Crystal, Symmetry, Method, Result
La6Mg23S, Fm-3m, r2SCAN, interband ε2 (0.5 eV) 60; interband ε2 (0.75 eV) 73; interband ε2 (1 eV) 56; interband ε2 (1.25 eV) 41; interband ε2 (1.5 eV) 35; interband ε2 (2 eV) 18
Na3Ag5Cl8, R-3m, r2SCAN with spin–orbit coupling, valence spin splitting 0.00 meV; valence spin splitting coefficient α 0.00 eV Å; conduction spin splitting 0.00 meV; conduction spin splitting coefficient α 0.00 eV Å